We ran PBE on zinc-blende magnesium selenide(110) (F-43m, cubic) (10.5 Å thick film) and found that its electron affinity is 3.5 eV.
We ran LDA on the (11-20) facet of potassium yttrium tetrafluoride (KYF4) (R-3m, rhombohedral) (4.0 Å thick film) and found that its calculated band gap is 7.1 eV.
When Ga2S2Se(100) (Imm2, orthorhombic) (5.6 Å thick film) is calculated with PBEsol+D3(BJ), the calculated smallest direct gap is 1.707 eV.
When C54 titanium digermanide(100) (Fddd, orthorhombic) (3.8 Å thick film) is calculated with PBEsol, the surface energy is 1.7 J/m2.
When a (111) film of CoSi2 (about 12 Å thick, with V for the outermost Si) is calculated with PBEsol, the density of states within about 0.2 eV of the Fermi level is 0.415 states/eV per atom and the spin polarisation near the Fermi level is 10.71 %.
We ran optB88-vdW on a neutral Si-site vacancy (next to 2 Ge and 2 Si) in Ge3Si5 (Amm2, orthorhombic) (Ge-rich environment, 32 atoms per supercell) (remark: doubtful: it includes the strain energy of another functional's geometry) and found that its defect formation energy is 2.8 eV.
Measurements on bulk Ga0.5In0.5As (alloy, F-43m) find a band gap of 0.81 eV. We ran HSE06 on CuPt-ordered GaInAs2(11-20) (8.3 Å thick film) and found that its calculated smallest direct gap is 1.699 eV.
When Pt2Pd3 (C2/m) is calculated with PET-OMat-S (machine-learned potential), the elastic Debye temperature is 221.9 K.
When Zr3Ta3Mo2Si4 (Amm2, orthorhombic) is calculated with PBEsol, the lattice constant a is 5.108 Å, the lattice constant b is 8.665 Å and the lattice constant c is 8.865 Å.
We ran rVV10 on a 2D sheet of 2H-tungsten ditelluride (number of layers: 1) and found that its electron affinity is 3.6 eV.
When brannerite-type cadmium metavanadate(010) (3.5 Å thick film) is calculated with PBE, the electron affinity is 5.1 eV.
When Pb3GeTeSe3 (Cm, monoclinic) is calculated with PBEsol0, the calculated band gap is 1.4 eV.
When Hf4NbC5 (I4/mmm) is calculated with PBEsol, the density of states within about 0.4 eV of the Fermi level is 0.210 states/eV per atom.
We ran LDA on a P atom occupying a S lattice site in WMoS2Te2 (P-6m2, hexagonal) (-1.6% biaxial strain in the (0001) plane (indexed on the ordered cell), 1 in 8) (remark: doubtful) and found that its net spin moment of the cell is 0.292 μB and its largest spin moment on one atom is 0.032 μB.
We ran r2SCAN on TaNb (Cmmm, orthorhombic) and found that its density of states within about 0.2 eV of the Fermi level is 1.308 states/eV per atom and its mean Fermi velocity is 5.623 10⁵ m/s.
We ran MACE-MPA-0 (machine-learned potential) on MnAu2Al(110) (Fm-3m, cubic) (6.7 Å thick film) and found that its surface energy is 0.8 J/m2.
When an As atom occupying a P lattice site in Pd5InP (P4/mmm, tetragonal) (16.7% As doping) is calculated with r2SCAN, the density of states within about 0.4 eV of the Fermi level is 0.200 states/eV per atom.
We ran r2SCAN on a 2D sheet of SiGe5P6 and found that its energy of mixing from GeP and SiP as such sheets is 1.198 meV/atom.
We ran PBE on a film with its surfaces parallel to the (100) planes of Nb2Mo3 (around 13 Å thick, {211} surface in the parent cubic setting, substitutional Ta on the outermost Mo sites) and found that its work function is 3.8 eV.
We ran PET-MAD-S 1.6 (machine-learned potential) on Heusler TiRu2Al(110) (Fm-3m, cubic) (6.4 Å thick film) and found that its surface energy is 2.8 J/m2.
We ran PBE on a P atom occupying an O lattice site (next to 1 Cd and 3 Zn) in CdZnO2 (R3m, rhombohedral) (25% P doping) (remark: doubtful) and found that its net spin moment of the cell is 0.171 μB and its largest spin moment on one atom is 0.069 μB.
We ran PBE on HfSi5N8 (Pm, monoclinic) and found that its lattice constant a is 7.832 Å, its lattice constant b is 3.005 Å and its lattice constant c is 7.873 Å.
Experiment gives TiN (Fm-3m) a formation enthalpy of -338 kJ/mol, or -1.75 eV/atom (cubic, 298 K). When rock-salt TiN (Fm-3m) is calculated with r2SCAN (remark: doubtful: it includes the strain energy of another functional's geometry), the energy of formation is -2.0 eV/atom.
When HfPtSi2 (Pmc21, orthorhombic) is calculated with PBE, the density of states within about 0.2 eV of the Fermi level is 0.469 states/eV per atom.